1. tetragonal WGeSi [P4/nmm, No. 129]: PET-MAD-S 1.6 (machine-learned potential) formation energy -0.1 eV per atom
2. monoclinic GeSi₃C₃Sn [Pm, No. 6]: LDA (remark: doubtful: it includes the strain energy of another functional's geometry) formation energy 0.3 eV per atom
3. WC-type niobium(III) nitride: PET-OMat-S (machine-learned potential) formation energy -1.1 eV per atom [observed: NbN (phase not stated): formation enthalpy -59 kcal/mol (298 K)]
4. Sn2GeSeTe2 [P3m1]: PBEsol formation energy -0.3 eV per atom